Calculations on GaWSe₄ (space group C2/m) with r2SCAN yield an average bond length from Ga to its 5 closest atoms of 2.513 Å.

With r2SCAN, we obtain for GaAlCu₃Y₂ (space group Cm) an average bond length from Ga to its 5 closest atoms of 2.603 Å and an average bond length from Al to its 5 closest atoms of 2.585 Å.